Compound & Symmetry & System & Theory & Remark & Result \\
\hline
VSTe & I212121 & - & r²SCAN & - & density 3.974 g/cm³; mean distance to the nearest neighbour 2.333 Å; lattice constant a 5.620 Å; lattice constant b 5.897 Å; lattice constant c 10.62 Å; mean distance from the V site to its 2 nearest neighbours 2.217 Å \\
TaPt$_{3}$Se$_{8}$ & C2/m & uniaxially strained by -0.8% along [001] & r²SCAN+D3(BJ) & - & density of states within about 0.4 eV of the Fermi level 0.258 states/eV per atom; energy relative to the unstrained cell 0.438 meV/atom; uniaxial stress, positive in tension -0.829 GPa \\
MnSn$_{6}$ & Cmcm & at 3 gigapascals & r²SCAN & - & theoretical band gap 0.0 eV \\
Zn2MnSrBaAs2O2 & I4mm & +1% biaxial strain in the (001) plane & r²SCAN & - & strain normal to the (001) plane -0.860 % \\
YCu4Ga & Cmmm & - & PET-OMat-S (machine-learned potential) & - & lowest optical phonon at the zone centre (negative if imaginary) 77.68 cm⁻¹ \\
V$_{2}$MoO$_{8}$ & Cmm2 & - & PBEsol0 & - & onset of strong absorption (10 per μm) 4.112 eV; reflectance at 589 nm 16.84 %; refractive index at 589 nm 2.392; extinction coefficient at 589 nm 0.000; refractive index at 193 nm 2.088; extinction coefficient at 193 nm 1.989 \\
CsNaCd$_{2}$P$_{2}$ & P4mm & - & r²SCAN & - & mean electron mass 0.13 m_e \\
La$_{2}$AuHgSi$_{2}$ & P$\bar{6}$m2 & - & SevenNet-0 (machine-learned potential) & - & shear modulus (Hill average) 19.48 GPa; Young's modulus (Hill average) 53.65 GPa; elastic constant C11 109.9 GPa; elastic constant C12 75.57 GPa; elastic constant C13 55.82 GPa; elastic constant C33 80.52 GPa \\
WTi$_{2}$VO$_{8}$ & P2/m & - & GGA-PBEsol & - & volume 10 Å³/atom \\
ordered Sr$_{0.2}$Ca$_{0.8}$Ag & P4/mmm & +1% isotropic strain within the (001) plane & PET-OMat-S (machine-learned potential) & - & energy relative to the unstrained cell 0.725 meV/atom; mean in-plane stress, positive in tension 0.439 GPa \\
C4H5N3O2 & P1 & +1.5% uniaxial strain along [100] & DSH & - & theoretical band gap 5.1 eV \\
Pb$_{4}$Cd$_{2}$Se$_{3}$Te$_{3}$ & Cm & - & HSE & - & shortest distance from Cd to its first shell of neighbours 2.833 Å; longest distance from Cd to its first shell of neighbours 3.176 Å \\
Ru2In3Pb & Pmma & - & MACE-MPA-0 (machine-learned potential) & - & energy of formation 0.1 eV/atom \\
CuAsN$_{2}$ & I$\bar{4}$2d & - & HSE & - & volume 11 Å³/atom \\
Sc$_{2}$SnSb & Cmcm & - & GGA-PBEsol & without LO-TO splitting & top optical phonon 242 cm-1 \\
NaAu$_{3}$GeTe$_{4}$ & P$\bar{4}$3m & - & r²SCAN & doubtful & density of states within about 0.2 eV of the Fermi level 0.959 states/eV per atom \\
LaRuGa$_{3}$ & I4mm & - & PET-OMat-S (machine-learned potential) & - & shear modulus (Hill average) 14.31 GPa; Young's modulus (Hill average) 40.28 GPa; elastic constant C11 87.83 GPa; elastic constant C12 55.49 GPa; elastic constant C13 63.77 GPa; elastic constant C33 121.8 GPa \\
Ni$_{4}$Ru$_{5}$Cu & P4/mmm & - & GGA-PBEsol & without LO-TO splitting & top optical phonon 259 cm-1 \\
gallium bismuthide & P2/m & - & LDA & - & density of states within about 0.2 eV of the Fermi level 0.482 states/eV per atom; mean Fermi velocity 9.924 10⁵ m/s \\
FeCoPt & P6$_{3}$/mmc & at 6 gigapascals & r²SCAN & - & volume 13 Å³/atom \\
TaWIr6 & P-6m2 & -1% biaxial strain in the (0001) plane & r²SCAN & - & lattice constant a 5.485 Å; lattice constant c 4.452 Å; density 21.73 g/cm³; mean distance to the nearest neighbour 2.716 Å; shortest distance from Ta to its first shell of neighbours 2.742 Å; longest distance from Ta to its first shell of neighbours 2.748 Å \\
In$_{2}$Al$_{5}$As$_{4}$Sb$_{3}$ & R3m & uniaxially strained by +0.75% along [0001] & HSE & - & theoretical smallest direct gap 0.296 eV \\
Zr2FeIr & P4/mmm & spins parallel & LDA & - & theoretical band gap 0.0 eV \\
Fe$_{3}$Co$_{3}$PdNi$_{5}$ & Pmm2 & - & EAM (force field) & - & volume 12 Å³/atom \\
BaLaPt & P4/nmm & - & PET-MAD-S 1.6 (machine-learned potential) & - & elastic constant C44 5.63 GPa; Poisson's ratio (Hill average) 0.383 \\
Mn$_{3}$Al$_{5}$ & Cmmm & -1.5% isotropic strain within the (001) plane & PET-OMat-S (machine-learned potential) & - & volume 14 Å³/atom \\
ErZrCo$_{2}$ & P4/mmm & - & MS0 & - & density of states within about 0.2 eV of the Fermi level 0.464 states/eV per atom; mean Fermi velocity 5.488 10⁵ m/s; spin polarisation near the Fermi level 30.51 %; largest spin moment on one atom 2.666 μB \\
PdNi$_{6}$Au$_{3}$Sn$_{2}$ & P$\bar{3}$m1 & - & r²SCAN & - & density of states within about 0.4 eV of the Fermi level 0.733 states/eV per atom \\
TaNbW$_{2}$Co$_{8}$ & P3m1 & - & PET-OMat-S (machine-learned potential) & - & shear modulus (Hill average) 98.98 GPa; Young's modulus (Hill average) 258.6 GPa; elastic constant C11 387.3 GPa; elastic constant C12 148.8 GPa; elastic constant C13 141.5 GPa; elastic constant C33 363.8 GPa \\
Ta$_{5}$VIrSb & Pmm2 & - & SevenNet-l3i5 (machine-learned potential) & - & lowest optical phonon at the zone centre (negative if imaginary) 30.79 cm⁻¹ \\
W$_{2}$VSe$_{6}$ & C2/m & - & optB88-vdW & - & density of states within about 0.2 eV of the Fermi level 0.491 states/eV per atom; spin polarisation near the Fermi level 47.58 %; largest spin moment on one atom 0.947 μB \\
RbSrCl3 & P4/mbm & - & rSCAN & - & theoretical band gap 5.5 eV \\